Simulation summary

GeSc2HfO6 (P-6m2) by vdW-DF-cx → mean density of states in a window of roughly ±0.2 eV centred on EF 0.173 states/eV per atom
orthorhombic Sb1 Sc2 Te1 (Pmmn), in the Sc2SbSe lattice by DFT-r2SCAN → mean density of states in a window of roughly ±0.2 eV centred on EF 0.420 states/eV per atom, GH 51.91 GPa, Hill Young's modulus EH 133.2 GPa, νH 0.282, longitudinal wave speed cL in a polycrystal 5.332 km/s, transverse wave speed cT in a polycrystalline solid 2.936 km/s
tetragonal Al3 Co4 Ni1 (P4mm) by MS1 → mean density of states in a window of roughly ±0.2 eV centred on EF 0.440 states/eV per atom, near-EF spin polarization -19.10 %, maximum site-projected spin moment 1.990 Bohr magnetons
hexagonal Au1 Mg1 Zr1 (P-62m) by MS0 (remark: doubtful: it relaxed to a cell whose proportions differ from the given one's by over 8%) → mean density of states in a window of roughly ±0.2 eV centred on EF 0.835 states/eV per atom
tetragonal triuranium silicide (I4/mmm) by PBEsol+SOC → mean density of states in a window of roughly ±0.2 eV centred on EF 2.187 states/eV per atom, relative energy vs. the Pm-3m polymorph -32.78 meV atom⁻¹
L12 Ni3In by optB86b-vdW → mean density of states in a window of roughly ±0.2 eV centred on EF 1.039 states/eV per atom, ⟨vF⟩ 2.308 10⁵ m/s, near-EF spin polarization -48.23 %, maximum site-projected spin moment 0.252 Bohr magnetons
trigonal As1 B4 N2 P1 (P3m1) by MS-PBEl → mean density of states in a window of roughly ±0.2 eV centred on EF 0.043 states/eV per atom
HfBi (P63/mmc) by DFT-PBEsol → mean density of states in a window of roughly ±0.2 eV centred on EF 0.454 states/eV per atom
orthorhombic Ca1 Ir1 La1 Zn1 (Amm2), uniaxial ε_[001] = -2.25%, ε⊥ = 0 by TM → mean density of states in a window of roughly ±0.2 eV centred on EF 0.665 states/eV per atom, ⟨vF⟩ 3.619 10⁵ m/s
A15 Nb3Ir, (111)-plane biaxial strain: +1.2% by DFT-r2SCAN → mean density of states in a window of roughly ±0.2 eV centred on EF 0.600 states/eV per atom, E_strain 4.779 meV atom⁻¹, mean biaxial stress (tension positive) 3.998 GPa
Sr4In3Al (Pmm2) by DFT (LDA) → mean density of states in a window of roughly ±0.2 eV centred on EF 0.639 states/eV per atom
orthorhombic Au1 Ta3 (Cmmm), pressure: 8 GPa by DFT-PBEsol → mean density of states in a window of roughly ±0.2 eV centred on EF 0.722 states/eV per atom, ⟨vF⟩ 4.265 10⁵ m/s, GH 71.40 GPa, Hill Young's modulus EH 195.1 GPa, νH 0.366, longitudinal wave speed cL in a polycrystal 4.293 km/s
Cu3Au-type HfPt3 by r²SCAN+SOC → mean density of states in a window of roughly ±0.2 eV centred on EF 0.058 states/eV per atom
cubic Au3 Sn1 (Fm-3m) by DFT-HSE06 → mean density of states in a window of roughly ±0.2 eV centred on EF 0.195 states/eV per atom, ⟨vF⟩ 12.14 10⁵ m/s
tetragonal Pt4 Si3 Sr2 (I-4m2) by r²SCAN-L → mean density of states in a window of roughly ±0.2 eV centred on EF 0.584 states/eV per atom
monoclinic Ca2 Cu3 Ge2 P2 Pd1 (C2) by DFT-PBEsol → mean density of states in a window of roughly ±0.2 eV centred on EF 0.267 states/eV per atom
hexagonal Al3 Ir2 Ru1 Sc3 (P-62m) by DFT-HSE06 (remark: doubtful) → mean density of states in a window of roughly ±0.2 eV centred on EF 0.587 states/eV per atom
trigonal Hg2 S3 Zn1 (P-3m1) by rSCAN → mean density of states in a window of roughly ±0.2 eV centred on EF 0.344 states/eV per atom
tetragonal Cr1 Pt4 Zn1 (P4/mmm) by DFT-PBEsol (remark: not the ground state) → mean density of states in a window of roughly ±0.2 eV centred on EF 0.701 states/eV per atom, near-EF spin polarization 8.08 %, GH 106.2 GPa, Hill Young's modulus EH 280.0 GPa, elastic constant C11 472.8 GPa, elastic constant C12 125.2 GPa
tetragonal Si1 V2 (I4/mcm) by vdW-DF-cx → mean density of states in a window of roughly ±0.2 eV centred on EF 1.103 states/eV per atom
tetragonal Ni4 Rh1 (I4/mmm) by TASK → mean density of states in a window of roughly ±0.2 eV centred on EF 1.230 states/eV per atom, near-EF spin polarization -75.81 %, maximum site-projected spin moment 0.860 Bohr magnetons
tetragonal Au1 Cu3 (P4/nmm) by WC → mean density of states in a window of roughly ±0.2 eV centred on EF 0.309 states/eV per atom
monoclinic Ge1 Pb4 Sn1 (Cm) by OFR2 → mean density of states in a window of roughly ±0.2 eV centred on EF 0.223 states/eV per atom
hexagonal Al2 Ir1 Mg4 Pt1 (P-6m2), (0001)-plane biaxial strain: -2% by DFT (LDA) (remark: doubtful) → mean density of states in a window of roughly ±0.2 eV centred on EF 0.368 states/eV per atom